formula & symmetry & functional & result & measured \\
\hline
B2 C1 Fe2 N1 Y2 & P4mm & DFT-r2SCAN & average net Bader charge per Y atom 1.89 e; average net Bader charge per Fe atom 0.11 e; average net Bader charge per B atom 0.23 e; average net Bader charge per C atom -2.33 e; average net Bader charge per N atom -2.14 e & - \\
Be1 Ce1 N4 Sc2 & Cmcm & DFT-r2SCAN & electron effective mass m* 2.20 m0 & - \\
Li4Au2PbGe & P-4m2 & DFT-r2SCAN & E$_f$ -0.47 eV atom⁻¹ & - \\
Mg12ZnGa3 & P4/mmm & DFT-r2SCAN & occupation n_3d per Zn atom 10; occupied Zn 3d band center relative to the Fermi level -7.38 eV; occupation n_4s per Ga atom 1.7; occupied Ga 4s band center relative to the Fermi level -6.09 eV; occupation n_4p per Ga atom 3.6; occupied Ga 4p band center relative to the Fermi level -2.46 eV & - \\
body-centered tetragonal zinc oxide & - & r2SCAN shifted to the HSE06 gap & zero-frequency electronic refractive index 1.91; ε$_∞$ 3.64; refractive index at a wavelength of 589 nm 2.00; Δn(λ → ∞) 0.028; birefringence at 589 nm 0.057; direct optical absorption onset E$_{onset}$ at 1 μm⁻¹ 2.57 eV & ZnO (P63mc): refractive index = 2.01 (at 633 nm), electronic permittivity = 3.7; ZnO (zincite, P63mc): size of the birefringence = 0.016 (at 589 nm, natural crystal, 99.63% ZnO) \\
Cl6 H1 Os1 Tl1 & Cm & DFT-HSE06 & calculated band gap 1.55 eV & - \\
BaCa2Cu & Cmcm & DFT-r2SCAN & magnitude of e²qQ/h at the Ca site 0.959 MHz; position of the highest-frequency peak in the calcium NQR spectrum 0.200 MHz; electric field gradient V$_{zz}$ at Cu -2.62 ×10²¹ V/m²; copper electric field gradient (EFG) asymmetry parameter 0.82; magnitude of e²qQ/h at the Cu site 13.9 MHz; position of the highest-frequency peak in the copper NQR spectrum 7.70 MHz & - \\
Ag1 In1 Mg1 Se3 & Cm & r2SCAN+rVV10 & electron effective mass m$_e$* along the b direction 0.12 m0; electron effective mass m$_e$* at 5° from the (001) normal 0.15 m0; electron effective mass at 5° from the a axis 0.17 m0 & - \\
As1 Mg1 Rh2 & P4/mmm & DFT-r2SCAN & E$_f$ -0.50 eV atom⁻¹ & - \\
Y4AuTeSe2 & P2/m & r2SCAN+rVV10 & C$_{44}$ 54.5 GPa; C$_{55}$ 54.8 GPa; C$_{66}$ 34.3 GPa; C$_{15}$ -19.0 GPa; C$_{25}$ 25.3 GPa; C$_{35}$ -1.8 GPa & - \\
C$_{16}$H$_{14}$N$_2$OS$_2$ & C2 & r2SCAN+rVV10 & electric field gradient V$_{zz}$ at O -17.5 ×10²¹ V/m²; oxygen electric field gradient (EFG) asymmetry parameter 0.23; magnitude of e²qQ/h at the O site 10.8 MHz; position of the highest-frequency peak in the oxygen NQR spectrum 3.21 MHz & - \\
In2 Mg2 Rh1 & Ibam & DFT-r2SCAN & bare Drude plasma energy 5.01 eV; smallest principal value of unscreened ħω_p 3.82 eV; lowest volume plasmon energy E$_p$ 12.13 eV; −Re(ε)/Im(ε) at a wavelength of 633 nm 0.60; opaque-surface solar absorptance α$_{sol}$ 28 %; visible transmittance T$_{vis}$ at a film thickness of 10 nm 25 % & - \\